formula; space group; case; theory; remark; result
tetragonal InAu7Ge2; I4/mmm; Ni(Au) defect (4-fold site), 7.14% Ni-doped; BLYP; -; near-Fermi-level density of states (DOS, window half-width ≈ 0.4 eV) 0.426 states/eV per atom
B20 NiSi; P213; As(Ni) defect, substituted fraction x = 1/16; DFT (PBEsol); -; near-Fermi-level density of states (DOS, window half-width ≈ 0.4 eV) 0.336 states/eV per atom
orthorhombic Nb2W2Mo; Fmm2; (010) facet, film 6.8 angstroms in thickness; DFT-LDA; -; E_vac − EF 4.56 eV
V2Pt2S3Se5; P1; Cr substituting for V (next to 3 S and 3 Se), 1 in 4; r2SCAN meta-GGA; doubtful: it includes the strain energy of another functional's geometry; substitutional energy 0.50 eV